pristine ruthenium (0001) substrate, O atom (in O3Ru; bonded to Ru) of the adsorbed product of the step RuO4 → RuO3* + O*, adsorbed at an areal density of 0.99/nm² | r²SCAN on r²SCAN+rVV10 geometries (remark: the product may have lower forms) | Bader charge on O in the ground state: -0.63 e | Q_Bader of O (final state, incl. core-hole charge): -0.51 e | Bader electrons gained by the adsorbate upon core-hole creation (overestimates the charge transfer): 0.94
bare α-Al2O3(0001), surface O atom (bonded to 3 Al, and to Mo of the adsorbate; 0.1 Å below the adsorbate-free surface's top heavy atom; one of 2 alike) beside the adsorbed product of the step MoCl5 → MoCl4* + Cl*, coverage 0.73 per nm² | r²SCAN on r²SCAN+rVV10 geometries (remark: the product may have lower forms) | Bader charge on O in the ground state: -1.53 e | Q_Bader of O (final state, incl. core-hole charge): -0.93 e | range of initial-state O 1s core-level shifts among like atoms (max − min): 0.33 eV
α-gallium(III) nitride, O_N-Vac_Ga, charge -2, atom: O with 3 Ga at 1.89 to 1.90 Å, part of the defect | DFT-r2SCAN | ground-state Bader charge of O: -1.30 e
bare a-InGaZnO4, surface O atom (bonded to Ga and In, and to Cl of the adsorbate; 0.1 Å above the adsorbate-free surface's top heavy atom) beside reacted ClF3 (split into ClF2 (on In and O) and F (on Zn)), adsorbed at an areal density of 0.86/nm² | r²SCAN on r²SCAN+rVV10 geometries (remark: one small patch, and a learned potential made the glass; other products may be lower; less sure, as electrons probably drifted into a level that the hole pulls down) | Q_Bader of O (final state, incl. core-hole charge): -0.55 e
monoclinic hafnia, Ti_Hf-O_i, charge +2, atom: O with 2 O at 1.46 to 1.49 Å, 1 Ti at 2.20 Å and 1 Hf at 2.70 Å, part of the defect | DFT-r2SCAN | ground-state Bader charge of O: -0.14 e
monoclinic ZrO2(001) hydroxylated to 7.5 bridged OH groups/nm², surface O atom (bonded to 2 Zr; accepting an H bond from O; 0.3 Å below the surface's top heavy atom; one of 4 alike) | r²SCAN on r²SCAN+rVV10 geometries | Bader charge on O in the ground state: -1.24 e | Q_Bader of O (final state, incl. core-hole charge): -0.76 e
B4 zinc(II) oxide, Al_Zn-Li_Zn, charge state 0 | DFT-r2SCAN | Bader effective charge of an individual O atom at a distance of 3.3 Å from the defect center: -1.43 e | Zn Bader charge (mean of 2 atoms, 4.0 Å from defect centre): 1.27 e | Bader effective charge of an individual Zn atom at a distance of 4.3 Å from the defect center: 1.28 e | Zn Bader charge (mean of 2 atoms, 4.6 Å from defect centre): 1.27 e
(101) surface of α-cristobalite SiO2 with a single-silanol density of 4.9 nm⁻², surface O atom (bonded to H and Si, and to Hf of the adsorbate; level with the adsorbate-free surface's top heavy atom) beside the adsorbed product of the step O-Hf(OEt)3* + H2O → O-Hf(OH)(OEt)2* + EtOH (earlier: Hf(OEt)4 monomer binds at O-H and loses OEt as EtOH), adsorbed at an areal density of 0.61/nm² | r²SCAN on r²SCAN+rVV10 geometries (remark: the product may have lower forms) | Bader charge on O in the ground state: -1.45 e | Q_Bader of O (final state, incl. core-hole charge): -0.86 e